We ran r2SCAN meta-GGA on an In atom (bonded to 5 O; 3.69 Å from the defect) at an O vacancy (charge 0; the missing O was bonded to 3 In and 1 Zn; nearest metals In at 1.8 Å, Zn at 2.4 Å, In at 2.6 Å, In at 2.7 Å and In at 3.0 Å) in amorphous In-Zn mixed oxide with a molar In-to-Zn ratio of 5:1 (remark: not checked against measurements; a learned potential made the glass; it may ionize in a larger cell; with the core hole its sign may differ) and found that its initial-state In 1s binding-energy shift (relative to its element's mean in the defect-free film) is 0.20 eV and its initial-state In 1s binding-energy shift (relative to the same atom without the defect) is 0.18 eV. We ran scalar-relativistic MP2 on an isolated H⁰–Na⁰ atom pair (lowest-energy state found, with respect to the isolated atoms) (remark: not checked against measurements) and found that its interaction energy (1.2 Å apart) is 1.014 eV, its interaction energy (1.3 Å apart) is 0.026 eV and its interaction energy (1.4 Å apart) is -0.666 eV. When a Zr dopant on a Si site in zincblende SiC is calculated with DD-RSH-CAM, the distance from the Zr atom to its nearest neighbour, C (charge 0) is 2.10 Å and the displacement of the Zr atom from the lattice site (charge 0) is 0.01 Å. We ran transition-state theory on rev-vdW-DF2//r²SCAN+rVV10 (no better than guessing on published processes) on the initial uptake of tricarbonyl(2,3-dimethylbutadiene)ruthenium after the inhibitor trimethoxy(propyl)silane (100 Pa; a layer with a one-molecule gap in each cell wherever it stays) on bare Ru(0001) versus methylated amorphous SiO2 (a model of SiOCH), with 2.8 Si-CH3 and 1.4 OH per nm² (precursor at 10 Pa) (remark: this method missed its lab check on sticking probabilities; first steps on ideal surfaces, not a film's selectivity; one patch of a glass that a learned potential made; the limits are for a further step that takes 1 s or no time; the slab may have a lower form; this approach missed its lab check on selectivity; uptake on Ru(0001) is rough; uptake on SiOCH may be too low) and found that its lower limit of log10 of the uptake rate on Ru(0001) over that on SiOCH (250 °C) is 12.6, its lower limit of log10 of the uptake rate on Ru(0001) over that on SiOCH (350 °C) is 11.6, its upper limit of log10 of the uptake rate on Ru(0001) over that on SiOCH (250 °C) is 15.0 and its upper limit of log10 of the uptake rate on Ru(0001) over that on SiOCH (350 °C) is 14.0. When θ-CuAl₂ with Mg substituted on Al sites at the (112)[11̄0] symmetric tilt grain boundary (solute replacing Al at 2.0 Å from the GB plane, coverage of 1 atom per 0.83 nm²) is calculated with r2SCAN meta-GGA (remark: not checked against measurements), the segregation energy from a substitutional site in bulk CuAl2 (negative if bound) is -0.20 eV. We ran r²SCAN on HSE06 geometries on Si on Ga's site next to interstitial O in InGaZnO4 (P2/m) (Ga and Zn ordered in rows, charge 0, spin 1/2, about C1 symmetry, nucleus: O with 2 Ga at 1.86 to 2.10 Å and 2 Zn at 1.93 to 2.01 Å, 4.61 Å from the atom with the most spin) (remark: this charge is never the stable one) and found that its quadrupole coupling eQVzz/h of ¹⁷O is -2.00 MHz and its net spin on the atom (in its Voronoi cell) is 0.027 electrons. When a rutile cell of 8 TiO₂ formula units in which 1 Y and 1 V occupy Ti sites (lowest-energy arrangement identified, zero stress, space group Cm (No. 8), axes of the ideal rutile cell with a ≤ b) is calculated with r²SCAN+rVV10 (remark: not checked against measurements; functionals give different forms of the rutile cell; undoped rutile TiO2 comes out much too soft; includes local shifts around the defects), the mean polar displacement of Ti along a is 0.003 Å, the mean polar displacement of Ti along b is 0.003 Å and the mean polar displacement of Ti along c is 0.005 Å. When the reaction CHCHCCO* → CHCHC* + CO* on Ru(10-15) is calculated with rev-vdW-DF2 (remark: this method missed its lab check), the activation barrier from the adsorbed reactant is 0.60 eV. We ran rev-vdW-DF2//r²SCAN+rVV10 on the reaction [C6H5N]H* + CoCp2 → [C6H5N]Co(C5H5)* + CpH (CoCp2 = bis(cyclopentadienyl)cobalt) at a full inhibitor layer of aniline (bound by aniline → C6H6N* + ½ H2; 2.0 per nm²), less one molecule per cell, on pristine Co(0001) (A = 1.47 nm² per cell) (remark: not checked against measurements; a structure isn't fully relaxed; from a constrained structure, not a true saddle) and found that its transition-state energy (relative to the separated reactants) is 1.90 eV and its activation barrier (from the adsorbed state) is 2.93 eV. When Cu on N's site in free-standing monolayer h-BN is calculated with dielectric-dependent range-separated hybrid r²SCAN (remark: such values missed their lab check), the transition level above valence band (+2/+1) is 0.49 eV, the transition level relative to the vacuum level (+2/+1) is -7.36 eV, the transition level above valence band (+1/0) is 2.85 eV, the transition level relative to the vacuum level (+1/0) is -4.99 eV, the transition level above valence band (0/-1) is 6.26 eV and the transition level relative to the vacuum level (0/-1) is -1.58 eV. When an ordered monolayer of the thiol C18H38S (R-SH → RS* + H*, R = octadecyl, H* on a surface anion) on bare (101) surface of anatase TiO₂ (packing density 3.45 molecules/nm², 2 per supercell) is calculated with rev-vdW-DF2 (remark: protons moved, so the layer isn't quite the equation's product), the number of gauche bonds in the tails is 0 per cell, the mean number of bonds to the surface is 1 per molecule and the mean bond length from the molecule's S to the surface's Ti is 2.77 Å. When dissociation of adsorbed Al(C₂H₅)Cl into Al(C₂H₅)* and Cl* on Al-terminated RuAl(100) is calculated with harmonic transition-state theory on RPBE//rev-vdW-DF2, the log10 of the forward rate constant in s⁻¹ (200 °C) is 7.3, the log10 of the forward rate constant in s⁻¹ (300 °C) is 8.3, the log10 of the forward rate constant in s⁻¹ (400 °C) is 9.0 and the log10 of the backward rate constant in s⁻¹ (300 °C, per site at unit coverages) is 11.1. When an O atom (bonded to 1 In and 3 Zn; 3.70 Å from the defect) at interstitial H (charge +1; as a hydroxyl; nearest metals Zn at 2.5 Å, In at 2.7 Å, Zn at 2.8 Å, Ga at 3.0 Å and Zn at 3.0 Å) in amorphous In-Ga-Zn oxide (In:Ga:Zn = 1:3:2) is calculated with LAK on r²SCAN geometries (remark: such values missed their lab check; a learned potential made the glass), the quadrupole coupling C_Q of ¹⁷O is 2.18 MHz. We ran ωB97X-D3(BJ) on gaseous InMe2Br⁺ (doublet, cation of: bromodimethylindium) and found that its shortest In-C distance (center to ligand) is 2.101 Å, its longest In-C distance (center to ligand) is 2.523 Å, its In-Br distance is 2.367 Å, its smallest Br-In-C angle is 97 degrees, its largest Br-In-C angle is 160 degrees and its C-In-C angle is 103 degrees. We ran LAK ΔSCF on r²SCAN geometries on an O atom (neighbours Zn at 1.92 Å (which has 4 O), In at 2.04 Å (6 O), In at 2.06 Å (6 O)) in amorphous In-Ga-Zn oxide (In:Ga:Zn = 5:1:3) (defect-free, quenched sample 4) (remark: not checked against measurements; a learned potential made the glass) and found that its core-level O 1s binding-energy shift (relative to its element's mean in the defect-free film) is -0.32 eV. When tetrakis(tert-butoxo)hafnium adsorbed on non-crystalline Al₂O₃ with 7.2 surface OH groups per square nanometer (A = 2.22 nm² per cell) is calculated with r²SCAN+rVV10 (remark: not checked against measurements; includes a surface proton's move; one patch of a glass that a learned potential made; the slab has a lower form), the molecular adsorption energy (negative if bound) is -2.25 eV.